First-principles data

We ran r2SCAN+rVV10 on K single atom on free-standing 1L h-BN with a four-atom vacancy cluster (one N plus three neighbours) terminated by 6 H, one per rim atom (at the saddle point for penetration through the sheet) and found that its shortest K-B distance is 3.02 Å and its deformation energy of the sheet is 1.19 eV.